First-principles data

formula & system & functional & remark & stable charge state at the VBM of amorphous In3GaZn2O8 [e] & stable defect charge for the Fermi level at the bottom of the conduction band of amorphous In3GaZn2O8 [e] \\
\hline
oxygen vacancy with incorporated sulfur near the interface between amorphous Al2O3 and the amorphous In3GaZn2O8 beneath it & within non-crystalline In3GaZn2O8, 0.4 Å from interface no. 1 & DFT (r2SCAN) & one site in one model; shallow levels aren't counted; the passivant doesn't stay bonded at the defect; includes a wider rearrangement of the stack & 4 & 0.00 \\